With PET-OMat, by classical dynamics at 300 K, we obtain for Pm2O3 (space group C2/m) (temperature: 1600) a coefficient of linear thermal expansion (CLTE) at room temperature from MD simulations using a universal machine-learning potential of 12.1 ppm/°C.
With PET-MAD, by classical dynamics at 300 K, we obtain for B-Ta2O5 (space group C2/c) (temperature: 1200) a coefficient of linear thermal expansion (CLTE) at room temperature from MD simulations using a universal machine-learning potential of 6.0 ppm/°C.
Calculations on CsAlTiO<sub>4</sub> (space group F-43m) (temperature: 1200) with PET-MAD, by classical dynamics at 300 K yield a coefficient of linear thermal expansion (CLTE) at room temperature from MD simulations using a universal machine-learning potential of -1.7 ppm/°C.
Calculations on half-Heusler ZrPtSn (temperature: 1600) with PET-MAD, by classical dynamics at 300 K yield a coefficient of linear thermal expansion (CLTE) at room temperature from MD simulations using a universal machine-learning potential of 8.7 ppm/°C.